{"formula": "HfO2(-111) (monoclinic, fluorinated, F coverage 18.3 nm⁻²)", "case": "surface F atom (bonded to 2 Hf, and to Zr of the adsorbate; 0.8 Å below the adsorbate-free surface's top heavy atom) beside intact adsorbed ZrCl4, areal coverage of 0.76 per square nanometer", "xc": "r²SCAN+rVV10", "remark": "the surface is metastable, as it has a lower form; partly dissociated, with a bond stretched by over 18%", "shortest F–Hf bond [angstrom]": 2.13, "longest F–Hf bond length [angstrom]": 2.18, "fluorine–zirconium bond distance to the adsorbate [angstrom]": 2.50}